{"compound": "cotunnite-type calcium dihydride", "system": "[001], [100] shear strain component = +4.5%", "method": "PET-OMAD-S (machine-learned potential)", "strain energy Es [meV per atom]": 2.525, "shear stress σs [GPa]": 1.590}
{"compound": "Sc6AlInN8", "space_group": "P2/m", "system": "+0.5% uniaxial strain along [010]", "method": "DFT (PBE)", "strain energy Es [meV per atom]": 0.276, "σ (uniaxial, tension positive) [GPa]": 1.722}